First-principles data

Compound & Symmetry & Case & Functional & Density of states within about 0.2 eV of the Fermi level [states/eV per atom] \\
\hline
Ti4CN3 & Pm-3m & at 2.5 GPa & GGA-PBE & 0.363 \\
VMo3P4 & Pmm2 & - & DFT-LDA & 0.559 \\